* Cs2Cu2Te4Zr (C222, orthorhombic): HSE computed largest eigenvalue gap in the neighborhood of the Fermi level 2.007 eV, computed energy gap between occupied and unoccupied states 2.007 eV